| Crystal | Symmetry | System | Theory | Result |
|---|---|---|---|---|
| La2WN4 | Fddd | (010) surface, 8.0 Å film | HISS | calculated band gap 2.2 eV |
| BaIrSbF | P4/nmm | - | r²SCAN | density of states within about 0.4 eV of the Fermi level 0.408 states/eV per atom |
| Mg2AgInTe4 | I-42m | Sc substituting for In, 1 in 5 | r2SCAN+rVV10 | substitution energy -1.7 eV |
| La$_2$LuNiAl$_3$Ge$_2$ | Amm2 | - | r²SCAN | energy of formation -0.7 eV/atom |